Calculated properties

Q: What does r2SCAN+rVV10 give for tricarbonyl(1,3-cyclohexadiene)ruthenium adsorbed on a full inhibitor layer of bis(dimethylamino)dimethylsilane (bound by SiMe2(NMe2)2 + H* → SiC4H12N* + C2H7N; 0.7 per nm²) on methylated amorphous SiO2 (a model of SiOCH), with 2.8 Si-CH3 and 1.4 OH per nm² (1.45 nm² cell) (remark: not checked against measurements; one patch of a glass that a learned potential made; the slab may have a lower form)?
A: The molecular adsorption energy (negative if bound) is -0.63 eV.

Q: What does r2SCAN+rVV10 give for the reaction Si-H + CH3OH → Si-OCH3 + H2 of one molecule with one Si-H bond in a-SiCN:H with 39 at.% H (modeled as Si36N22C28H54) (lowest found in a search over such bonds) (remark: this method missed its lab check on reaction energies; the glass is a bond-switching model)?
A: The reaction energy (from the free gas and the empty glass, with the by-product removed to the gas, negative if favourable) is -1.27 eV.

Q: What does r2SCAN give for N substituting for O in a stack of orthorhombic Hf0.5Zr0.5O2 sandwiched between TiN(111) electrodes (1.1 Å from the electrode's outer plane at interface 1, at a site bonded to 3 Ti + 1 Zr, 6.3×10¹³ per cm²) (remark: one site in one model; the oxide holds a little charge at the Fermi level; only its sign was checked against measurements)?
A: The shift of the electron barrier (positive if the effective work function rises) is -0.01 eV.

Q: What does r2SCAN+rVV10//rev-vdW-DF2 give for RuO3* → RuO2* + O* on Ru(0001) precovered with 7.9 CO/nm² (1.02 nm² cell) (remark: the same calculation in rev-vdW-DF2 missed its lab check on clean surfaces' barriers; any barrier to entering the layer is left out)?
A: The energy of the transition state relative to the gas-phase reactant is -4.39 eV.

Task: estimate the r2SCAN with spin–orbit coupling result for Bi5 La3 Ti1 in No. 193 (r2SCAN structure) (remark: without dispersion, so weakly bound layers or chains may lie too far apart).
Answer: product ρλ of resistivity and mean free path (constant mean free path, along a) 82.7 ×10⁻¹⁶ Ω m², product ρλ of resistivity and mean free path (constant mean free path, along c) 20.8 ×10⁻¹⁶ Ω m² and product ρλ of resistivity and mean free path (constant mean free path, from the conductivity's mean over directions) 41.5 ×10⁻¹⁶ Ω m²

Task: estimate the PW6B95-D3(BJ)//ωB97X-D3(BJ) result for the gas-phase reaction Si(CH3)3(NHSi(CH3)3) + Si(O)(OSiH3)3 → Si(CH2)(CH3)2(NHSi(CH3)3) + Si(OH)(OSiH3)3 (second reactant: a molecular model of a non-bridging oxygen, which is an Si-O radical; surface modeled: silica) (remark: not checked against measurements).
Answer: activation enthalpy at 298 K (from separated reactants, doublet path) -36.2 kJ/mol

Task: estimate the ωB97M-V//ωB97X-D3(BJ) result for the gas-phase electron-impact dissociative ionization PtCl2 + e⁻ → Cl⁺ + PtCl + 2e⁻ (remark: not checked against measurements).
Answer: thermochemical threshold energy at 0 K 16.32 eV

Q: What does RPBE//r2SCAN+rVV10 give for initially bare InP(110), after adsorbing 5.4 F per nm² (1.47 nm² cell) (remark: a rebuilt layer, which a real surface needn't reach; r2SCAN+rVV10 missed its lab check on level shifts)?
A: The shift of the vacuum level from the unmodified surface (against the potential deep in the slab) is 0.48 eV.